Calculated properties

HfPtSe₆Sn, two-dimensional (2D) nanosheet | PBEsol | ionisation energy: 5.69 eV